Computed values

When gaseous Ga(SH) (name: (sulfanyl)gallium) is calculated with ωB97X-D3(BJ), the Ga–S interatomic distance is 2.283 Å. When gaseous GaS⁻ (singlet, anion of: gallium monosulfide) is calculated with ωB97X-D3(BJ), the Ga–S interatomic distance is 2.114 Å.